Simulation summary

According to r²SCAN, AgLaYZn (space group P4mm) has an enthalpy of formation of -0.33 eV atom⁻¹.
According to HSE06, K3Rb3S2Se3Te (space group R3) (uniaxial strain ε = -1.5% along [1-100]) has a calculated minimum vertical band gap of 2.080 eV, a strain energy of 0.565 meV per atom and an axial stress under uniaxial loading (tensile positive) of -0.319 GPa.
According to HSE06, Al2MoRu3 (space group P4/mmm) has a mean density of states in a window of roughly ±0.2 eV centred on E_F of 0.356 states/eV per atom, a polycrystalline shear modulus in the Voigt-Reuss-Hill approximation of 114.6 GPa, a modulus of elasticity (Hill average) of 297.6 GPa, an elastic stiffness constant C11 of 345.8 GPa, an elastic stiffness constant C12 of 199.1 GPa and an elastic stiffness constant C13 of 177.6 GPa.
According to HSE06, Na4Mg2Zn2Sb3As (space group Fmm2) has a volumetric mass density of 3.706 g/cc, a mean nearest-neighbour (NN) spacing of 2.701 Å, a length of lattice vector a of 9.199 Å, a unit cell dimension b of 10.12 Å, a c of 13.70 Å and an As–neighbour distance averaged over the 8 closest atoms of 2.986 Å.
At the HSE06 level, aluminum orthoniobate (space group I4_1md) shows a calculated band-gap energy of 3.66 eV.
According to r²SCAN, Sr2ZrTiO6 (space group C2/m) (+1.6% biaxial strain in the (001) plane, other dimensions held) has a static k value of 161.0.
At the rev-vdW-DF2 level, Nb3Se2Te4 (space group P3m1) (1 GPa) shows an atomic volume of 26.0 Å³ per atom.
According to PBEsol, NH4At (space group Imm2) has a lowest zone-center optical phonon frequency (negative if imaginary) of -83.94 cm⁻¹, a mean clamped-ion dielectric constant of 3.292 and a polarization-averaged long-wavelength refractive index of 1.814.
According to PET-OMat-S (machine-learned potential), Mg2NSb (space group R-3m) has a K_0 of 66 GPa.
According to r²SCAN, orthorhombic LaGaO3 (space group Pnma) (+1.5% biaxial strain in the (001) plane, other dimensions held) (remark: without LO-TO splitting) has a highest-frequency Γ mode without LO–TO splitting of 668 cm⁻¹.
At the r²SCAN level, CsTlSnF6 (space group P312) (remark: without LO-TO splitting) shows a highest-frequency Γ mode without LO–TO splitting of 552 cm⁻¹.
According to rev-vdW-DF2, galena (lead monosulfide) (strained +3% in shear between [110] and [001]) has a lowest zone-center optical phonon frequency (negative if imaginary) of 36.33 cm⁻¹.